Compound  Symmetry  Functional  Computed Eg [eV]
LaIr2GeP  P4/nmm  HISS+SOC  0.00
YLuSc2In2O  No. 63  MS-PBEl  0.00